Simulation summary

Sc8C5 in R-3m was studied in r²SCAN+rVV10, where its formation energy from the elements equals -0.6 eV/atom. Experimentally, BaO2 (I4/mmm) has a density of 5.43 g/cm³ (tetragonal). Within r2SCAN meta-GGA, tetragonal BaO2 is found to have a volumetric mass density of 5.65 g cm⁻³, a decomposition energy ΔEd (compound minus competing phases) of -191 meV atom⁻¹ and an E_coh per atom of 4.66 eV/atom. Within r²SCAN+rVV10, SnCdNa2S4 in I-4 is found to have a volumetric mass density of 3.26 g cm⁻³, a decomposition energy ΔEd (compound minus competing phases) of 51 meV atom⁻¹ and an E_coh per atom of 3.35 eV/atom. Within r2SCAN meta-GGA, Sc5AsSe4 in Immm is found to have an elongation of the crystal's equilibrium form of 1.01, a flatness of the minimum-surface-energy crystal shape of 1, a mean surface energy of the equilibrium morphology of 0.536 J/m², a 5 nm particle formation energy of -1.687 eV/atom and an ECS sphericity of 0.81.